Simulation summary

According to rev-vdW-DF2, CH3I/D0_23-ZrAl3(110) (Al-terminated) has a closest I(ads)–Al(surf) contact of 2.95 Å, a d_max(C-H) within the adsorbate of 1.10 Å and a carbon–iodine bond length in the adsorbate of 2.17 Å.